Simulation summary

Sr14Nb12O42N (#2) (spin-unpolarized) was studied in r2SCAN, where its ρ_calc equals 5.57 g/cm³, its energy of cohesion equals 6.41 eV per atom and its D(EF) equals 0.101 per eV per atom. Within HSE06 (on a learned potential's structures, which DFT didn't relax again where its forces were small, with any size correction from that potential's own relaxations, and in HSE06's lattice), pyrophanite (manganese(II) titanate) (#148) is found to have a 3D migration barrier of interstitial H (HSE06) of 0.635 eV. Mg3SeS2 (#164) was studied in HSEsol, where its computed energy band gap equals 2.9 eV. Within r2SCAN, trirutile Ta2VO6 is found to have a computed lowest direct bandgap of 0.53 eV and a computed E_gap with SO coupling of 0.51 eV. Within r2SCAN+rVV10, ordered Mg0.25Cd0.75Te (#38) is found to have an average volume per atom of 34 Å³ per atom. Sb on Se's site in 3R-MoSe2 (R3m) was studied in a hydrogen-like model (on r2SCAN+rVV10's band mass) (remark: a hydrogen-like estimate), where its distance of the deepest charge transition level from the closer band edge equals 0.08 eV and its Sb acceptor binding energy measured from the VBM equals 0.08 eV. barium thulium sulfide (BaTm2S4) (#62) was studied in r2SCAN (remark: 4f moments left out), where its net magnetization equals 0.0 μ_B/atom. The (1 0 0) surface plane of TiZn2Al intermetallic (#123) was studied in r2SCAN, where its surface energy σ equals 2.0 J/m².